First-principles data

r²SCAN+rVV10 gives SnO2 (100) covered by CaPtO3 (001) a shortest distance across of 1.97 Å.